Calculated properties

H2 adsorbed on methylated amorphous SiO2 (a model of SiOCH), with 2.8 Si-CH3 and 1.4 OH per nm², carrying the product of O-H* + Ru(tmm)(CO)3 → O-Ru(CO)3(tmm·H)* (1.45 nm² cell, gas at 10 Pa) was studied in transition-state theory on r2SCAN+rVV10 (remark: not checked against measurements; one patch of a glass that a learned potential made; the precursor's own reaction is doubtful; the slab may have a lower form), where its log10 of the equilibrium fractional coverage by the intact molecule, ignoring reactions (250 °C) equals -7.7.